* Ba3Se2Po(10-10) surface in #164, 16.4 Å film: r²SCAN+D3(BJ)-ATM surface energy per unit area 0.9 J/m2
* AlPd6Ba2Sb(11-20) surface in #166, 10.3 Å film: SevenNet-0 (machine-learned potential) (remark: doubtful: the cell's symmetry or starting geometry may have kept it from a lower structure) surface energy per unit area 0.7 J/m2
* Zn5STe4(100) surface in #44, 4.2 Å film: GGA-PBEsol surface energy per unit area 0.3 J/m2
* AgCu9 in P4/mmm, (101) surface, 7.7 Å film: HSEsol (remark: doubtful: it includes the strain energy of another functional's geometry) surface energy per unit area 1.6 J/m2
* HfTi4C2N3 in I4mm, (110) surface, 8.6 Å film: HISS (remark: doubtful: it includes the strain energy of another functional's geometry) surface energy per unit area 1.6 J/m2
* Pd5Te(010) surface in #65, 11.5 Å film: r²SCAN surface energy per unit area 1.6 J/m2
* Mg2CuInS4 in I-42m, (100) surface, 5.6 Å film: HSEsol (remark: doubtful: it includes the strain energy of another functional's geometry) surface energy per unit area 1.1 J/m2
* AgLi2AsS4(100) surface in #121, 11.1 Å film: HSE surface energy per unit area 0.4 J/m2
* PtBaSi3(100) surface in #107, 4.4 Å film: HSE (remark: doubtful: it includes the strain energy of another functional's geometry) surface energy per unit area 0.9 J/m2
* zincblende BeO(110) surface, 13.4 Å film: GGA-PBEsol surface energy per unit area 1.6 J/m2
* Cd5Se3Te2(100) surface in #119, 6.6 Å film: r²SCAN surface energy per unit area 0.3 J/m2
* IrTa8(110) surface in #139, 6.8 Å film: r²SCAN surface energy per unit area 2.9 J/m2
* Zn3Mg2S5(100) surface in #119, 3.9 Å film: GGA-PBEsol surface energy per unit area 0.5 J/m2
* Al3ZnSc3Ge2(10-10) surface in #189, 11.7 Å film: HISS (remark: doubtful: it includes the strain energy of another functional's geometry) surface energy per unit area 1.2 J/m2
* Cu4Ni2Sc(101) surface in #139, 7.4 Å film: PET-OMat-S (machine-learned potential) surface energy per unit area 1.8 J/m2
* GaO(100) surface in #71, 9.8 Å film: OFR2 (remark: doubtful: it includes the strain energy of another functional's geometry) surface energy per unit area 1.1 J/m2